Calculated properties

## reaction (CH3)2NNH2* → N(CH3)2* + NH2* on Rh(111) precovered with 1.9 (MeCp) per nm², slab area 1.57 × 10⁻¹⁴ cm² per cell
rev-vdW-DF2 results
remark: this method missed its lab check on clean surfaces' barriers
activation energy from the adsorbed reactant: 0.34 eV

## reaction (CH3)2NNH2* → N(CH3)2* + NH2* on Ru(0001) precovered with 1.3 dmbd per nm², 1.59 nm² cell, dmbd: 2,3-dimethylbutadiene
optB88-vdW//rev-vdW-DF2 results
remark: the same calculation in rev-vdW-DF2 missed its lab check on clean surfaces' barriers
activation energy from the adsorbed reactant: 0.36 eV